Calculated properties

According to DD-RSH-CAM, rhombohedral Hf3S3Se2Te [R3] has a calculated band gap of 1.10 eV.
At the GW (G0W0 from r2SCAN) level, tetragonal strontium lead tin telluride (SrPb2SnTe4) [P4/mmm] shows a calculated smallest direct gap of 0.903 eV.